DFT results

SrAg$_2$SiSe$_4$ (001) (I222, orthorhombic), top layer Ag, then 2 Se, from the bulk band edges by DFT-HSE06 => electron affinity 3.7 eV